First-principles data

gaseous MgBr (name: magnesium monobromide) was studied in binary-encounter-Bethe (BEB) theory on Hartree-Fock orbitals with an ωB97M-V threshold (remark: not checked against measurements), where its electron-impact ionization rate coefficient (Maxwellian electrons, kT = 2 eV) equals 8.5e-16 m³/s, its electron-impact ionization rate coefficient (Maxwellian electrons, kT = 3 eV) equals 4.7e-15 m³/s, its electron-impact ionization rate coefficient (Maxwellian electrons, kT = 5 eV) equals 2.2e-14 m³/s and its electron-impact ionization rate coefficient (Maxwellian electrons, kT = 10 eV) equals 8.1e-14 m³/s.